DFT (r2SCAN) predicts that Na4MgF6 (R-3c) has a mean Bader charge (Na) of 0.90 e, a mean Bader charge (Mg) of 1.77 e and a mean Bader charge (F) of -0.90 e.
DFT (r2SCAN) predicts that Ni4CuZn2 (Immm) has a magnetic moment of 0.24 μB/atom.
DFT (r2SCAN) gives Sr2MgCu (Amm2) a reflectance (450 nm) of 59 %, a reflectance (550 nm) of 70 %, a reflectance (633 nm) of 71 % and a reflectance (650 nm) of 73 %.
DFT (r2SCAN) predicts that La2MgNbO6 (P21/c) has a mean Bader charge (La) of 2.11 e, a mean Bader charge (Mg) of 1.76 e, a mean Bader charge (Nb) of 2.47 e and a mean Bader charge (O) of -1.41 e.
DFT (r2SCAN) gives Co2RuIr2 (P-3m1) an electrons per atom (filled shells, Co 3d) of 7.7, a band centre from the Fermi level (filled shells, Co 3d) of -2.76 eV, an electrons per atom (filled shells, Ru 4d) of 7.2, a band centre from the Fermi level (filled shells, Ru 4d) of -3.35 eV, an electrons per atom (filled shells, Ir 5d) of 7.9 and a band centre from the Fermi level (filled shells, Ir 5d) of -3.85 eV.
DFT (r2SCAN) gives Ti4PdAu (P4/mmm) a volume of 16.5 Å³/atom.
DFT (r2SCAN) predicts that Sc2Hf2Al (Cmcm) has a states at the Fermi level of 0.80 per eV per atom.
DFT (r2SCAN) predicts that PbSb2O6-type CaSb2O6 has a distance to the next valence band of 0.13 eV.
DFT (r2SCAN) gives Cu2CdGeSe4 (Pc) a nearest neighbours (Cu–Se) of 2.40 Å, a nearest neighbours (Ge–Se) of 2.40 Å and a nearest neighbours (Cd–Se) of 2.64 Å.
DFT (r2SCAN) gives AgGaAl (I4mm) a colour CIELAB (L*) of 92, a colour CIELAB (a*) of 0.00, a colour CIELAB (b*) of -2 and a colour CIELAB (C*) of 2.
DFT (r2SCAN) predicts that Nb4Ga2C (Fd-3m) has a bulk modulus of 205 GPa.
DFT (r2SCAN) gives Sr4MgSi2N6 (Fddd) a r2SCAN gap without the coupling of 2.49 eV.
r²SCAN+rVV10 predicts that CsLaCdTe3 (Cmcm) has a bulk over shear modulus of 1.67, a longitudinal sound speed of 2.56 km/s, a transverse sound speed of 1.47 km/s, a mean sound speed of 1.64 km/s, a Debye temperature of 143 K and a minimum lattice thermal conductivity of 0.26 W/(m K).
DFT (r2SCAN) gives TaRh2Pt3 (Fddd) a nearest neighbours (Rh–Rh) of 2.74 Å, a nearest neighbours (Pt–Pt) of 2.75 Å and a nearest neighbours (Ta–Pt) of 2.75 Å.
r²SCAN+U gives Cu2Fe3P6TeO24 (P1) a magnetisation of 0.10 T.
DFT (r2SCAN) predicts that Sc3Rh4In (R-3m) has a reflectance (450 nm) of 35 %, a reflectance (550 nm) of 42 %, a reflectance (633 nm) of 52 % and a reflectance (650 nm) of 54 %.
DFT (r2SCAN) gives Rb2K2IrO4 (C2/m) an electron density of states mass of 9.8 m_e, an effective density of conduction states at 300 K of 7.7e+20 per cm³, a distance to the next conduction band of its spin of 0.00 eV, a hole mass of 33 m_e, a hole density of states mass of 15 m_e and an effective density of valence states at 300 K of 1.4e+21 per cm³.
r²SCAN+rVV10 gives C18H18SiSn (P-1) a field gradient Vzz (Sn) of 2.81 ×10²¹ V/m², a field gradient's asymmetry (Sn) of 0.76, a field gradient Vzz (Si) of 1.11 ×10²¹ V/m² and a field gradient's asymmetry (Si) of 0.89.
DFT (r2SCAN) gives Ni2MnSe4 (C2/m) a states at the Fermi level per eV per atom of its element (Ni 3d) of 0.47, a states at the Fermi level per eV per atom of its element (Mn 3d) of 0.35 and a states at the Fermi level per eV per atom of its element (Se 4p) of 0.48.
DFT (r2SCAN) predicts that Zr5Rh4Zn (P4/mmm) has a volume of 17.8 Å³/atom.
DFT (r2SCAN) gives Y6GeSi2Se3 (C2/m) an interband ε2 (0.5 eV) of 14, an interband ε2 (0.75 eV) of 13, an interband ε2 (1 eV) of 13, an interband ε2 (1.25 eV) of 13, an interband ε2 (1.5 eV) of 13 and an interband ε2 (2 eV) of 9.8.
r²SCAN+rVV10 gives NaPb2NpTe4 (P2/m) an electron density of states mass of 9.2 m_e, an effective density of conduction states at 300 K of 7e+20 per cm³, a distance to the next conduction band of its spin of 0.02 eV, a hole mass of 0.59 m_e, a hole density of states mass of 0.96 m_e and an effective density of valence states at 300 K of 2.4e+19 per cm³.
DFT (r2SCAN) predicts that Na3Ho3SnS8 (R-3m) has a hole mass (in the ab plane) of 0.72 m_e and a hole mass (along c) of 6.6 m_e.
DFT (r2SCAN) gives YbAuAl (Pnma) a bulk modulus of 86 GPa.